When KCaCO3F (P-6m2) is calculated with revTPSS (remark: doubtful), the mh* (harmonic average over directions) is 1.482 m_e.

We ran DFT (LDA) on a two-dimensional crystal of gallium selenide (uniaxial strain of +1% parallel to the shortest primitive vector) (remark: doubtful) and found that its mh* (harmonic average over directions) is 3.036 m_e.

We ran DFT-PBEsol on SnHfSi2O8 (Cm) and found that its mh* (harmonic average over directions) is 1.891 m_e and its total energy minus that of the Pm configuration in which 22% of pairs are unlike is -1.798 meV atom⁻¹.

When ZrSiN2O (Cc) is calculated with rev-vdW-DF2 (remark: doubtful), the mh* (harmonic average over directions) is 1.931 m_e.